Calculated properties

- Li2Hg2Te3 (space group R-3m): optB86b-vdW density 6.39 g/cm³, energy above competing phases 39 meV/atom, states at Fermi level 0.00 per eV per atom